Formula, Space group, Case, Method, Remark, Result
orthorhombic lead fluoride, -, -, GLLB-SC, -, directionally averaged hole effective mass (harmonic mean) 2.229 m₀
PbSiN2, P3m1, -1% biaxial strain in the (0001) plane, r2SCAN+rVV10, -, directionally averaged hole effective mass (harmonic mean) 0.436 m₀; strain energy per atom 3.571 meV atom⁻¹; average in-plane stress (σxx + σyy)/2 (tensile > 0) -3.861 GPa
TiZrO4, Cmmm, -, DFT-PBE, -, directionally averaged hole effective mass (harmonic mean) 1.898 m₀
BaFCl, P4/nmm, -, DFT-PBEsol, -, directionally averaged hole effective mass (harmonic mean) 1.480 m₀
InBa2NbO6, P4/mmm, -, DFT-r2SCAN, doubtful, directionally averaged hole effective mass (harmonic mean) 0.629 m₀
Sr2ZrTiO6, I4/m, "-2.25% [110] uniaxial strain, lateral dimensions fixed", DFT-r2SCAN, doubtful, directionally averaged hole effective mass (harmonic mean) 2.062 m₀
Sc2Se3, R-3m, -, DFT (LDA), -, directionally averaged hole effective mass (harmonic mean) 0.685 m₀; G_VRH 23.31 GPa; aggregate Young's modulus Y (VRH) 58.33 GPa; c11 111.0 GPa; c12 27.04 GPa
TiWO5, Pm, at p = 2.5 GPa, DFT-PBE, -, directionally averaged hole effective mass (harmonic mean) 1.863 m₀
Ga2AlN3, R3, -, DFT-PBEsol, -, directionally averaged hole effective mass (harmonic mean) 0.517 m₀
SnHfSi2O8, Pmmm, -, DFT-PBE, -, directionally averaged hole effective mass (harmonic mean) 1.978 m₀; G_VRH 108.8 GPa; aggregate Young's modulus Y (VRH) 279.0 GPa
Cd2SSe, P-4m2, (001)-plane biaxial strain: -3.6%, PBE+rVV10L, -, directionally averaged hole effective mass (harmonic mean) 0.181 m₀
CsRbPdBr5F, Imm2, -, DFT-PBEsol, doubtful, directionally averaged hole effective mass (harmonic mean) 1.017 m₀
Mg2PbSn2S5, I4/mmm, "under biaxial strain of +2% in the (001) plane, other dimensions fixed", DFT-PBE, doubtful: the gap is so narrow that the bands may be inverted, directionally averaged hole effective mass (harmonic mean) 0.131 m₀
InGaO3, Cm, uniaxial strain ∥ [010]: -1.2%, DFT-r2SCAN, -, directionally averaged hole effective mass (harmonic mean) 4.110 m₀
Si3Ge3N8, R3, -, DFT-r2SCAN, doubtful, directionally averaged hole effective mass (harmonic mean) 1.510 m₀
RbKH2, P4/mmm, -, PBE+SOC, -, directionally averaged hole effective mass (harmonic mean) 0.954 m₀
Cs2LiGaH4F2, C2/m, uniaxial strain ∥ [001]: -1%, DFT (LDA), doubtful, directionally averaged hole effective mass (harmonic mean) 0.725 m₀
In5P4As, R3m, strained +4.5% in shear between [0001] and [1-100], DFT-r2SCAN, -, directionally averaged hole effective mass (harmonic mean) 0.146 m₀; strain energy per atom 4.568 meV atom⁻¹; stress in shear 1.242 GPa
Pb6SSe2Te3, C2/m, (001)-plane biaxial strain: +2.4%, DFT-PBEsol, doubtful: the gap is so narrow that the bands may be inverted, directionally averaged hole effective mass (harmonic mean) 0.115 m₀
YScTa2O8, C2, -, DFT-PBE, -, directionally averaged hole effective mass (harmonic mean) 2.056 m₀
InSc3O6, R3, -, DFT-PBEsol, -, directionally averaged hole effective mass (harmonic mean) 2.453 m₀
SnGe4STe4, R3m, (11-20)-plane biaxial strain: -0.75%, rev-vdW-DF2, doubtful, directionally averaged hole effective mass (harmonic mean) 0.113 m₀
Al3Ta3N8, P-6, -, DFT-PBEsol, doubtful, directionally averaged hole effective mass (harmonic mean) 1.367 m₀
molybdenum disulfide (MoS2), -, "two-dimensional crystal, isotropic in-plane strain of +3%", DFT-PBE, -, "directionally averaged hole effective mass (harmonic mean) 1.715 m₀; strain energy per atom 25.20 meV atom⁻¹; average in-plane stress σ2D (+ tensile, − compressive) 4.402 N/m"